Co4 In1 S8(001) slab (space group F-43m, cubic), 4.8-Å-thick slab / rMS-RPBEl / work function: 5.16 eV
Cd1 In1 P1 Se1 (space group R3m, rhombohedral) / DFT-HSE06 / calculated band gap: 1.34 eV